1T-MoS2 (P-3m1): calculated and measured properties

### Lattice constant a
| source | value | notes |
|---|---|---|
| rev-vdW-DF2 | 3.19 Å | calculated |
| PBE+D3(BJ) | 3.173 Å | calculated |
| r2SCAN+D3(BJ) | 3.215 Å | calculated |
| expt. | 3.19 Å | 1T, single crystal, single-crystal X-ray diffraction |

### Lattice constant c
| source | value | notes |
|---|---|---|
| r2SCAN+D3(BJ) | 5.914 Å | calculated |
| PBE+D3(BJ) | 5.791 Å | calculated |
| rev-vdW-DF2 | 6 Å | calculated |
| expt. | 5.945 Å | 1T, single crystal, single-crystal X-ray diffraction |